Computed values

compound & space group & case & method & result \\
\hline
Au1 C2 Nb4 Sb1 & P-6m2, hexagonal & antimony-121 Mössbauer spectra & DFT (r2SCAN) & Sb Mössbauer isomer shift with respect to InSb 0.63 mm/s; signed quadrupole coupling constant (QCC) of Sb 6.77 mm/s; electric field gradient (EFG) V$_{zz}$ at antimony nuclei -15.4 ×10²¹ V/m²; quadrupole asymmetry parameter for antimony 0.00 \\
MgRuRhSb & F-43m & 121Sb Mössbauer spectrum & DFT (r2SCAN) & Sb Mössbauer isomer shift with respect to InSb 3.86 mm/s; signed quadrupole coupling constant (QCC) of Sb 0.00 mm/s \\
As1 C2 Hf4 Sb1 & P-6m2, hexagonal & antimony-121 Mössbauer spectra & DFT (r2SCAN) & Sb Mössbauer isomer shift with respect to InSb 0.52 mm/s; signed quadrupole coupling constant (QCC) of Sb 8.35 mm/s; electric field gradient (EFG) V$_{zz}$ at antimony nuclei -19.0 ×10²¹ V/m²; quadrupole asymmetry parameter for antimony 0.00 \\
NaSnSbTe3 & P3m1 & 121Sb Mössbauer spectrum & r²SCAN+rVV10 & Sb Mössbauer isomer shift with respect to InSb -6.85 mm/s; signed quadrupole coupling constant (QCC) of Sb -0.42 mm/s; electric field gradient (EFG) V$_{zz}$ at antimony nuclei 0.96 ×10²¹ V/m²; quadrupole asymmetry parameter for antimony 0.00 \\
Ti2TaSb & Ama2 & 121Sb Mössbauer spectrum & DFT (r2SCAN) & Sb Mössbauer isomer shift with respect to InSb 3.22 mm/s; signed quadrupole coupling constant (QCC) of Sb -0.25 mm/s; electric field gradient (EFG) V$_{zz}$ at antimony nuclei 0.58 ×10²¹ V/m²; quadrupole asymmetry parameter for antimony 0.01 \\
Ga1 La2 Sb1 & Cmcm, orthorhombic & antimony-121 Mössbauer spectra & r²SCAN+rVV10 & Sb Mössbauer isomer shift with respect to InSb 1.03 mm/s; signed quadrupole coupling constant (QCC) of Sb 0.16 mm/s; electric field gradient (EFG) V$_{zz}$ at antimony nuclei -0.36 ×10²¹ V/m²; quadrupole asymmetry parameter for antimony 0.54 \\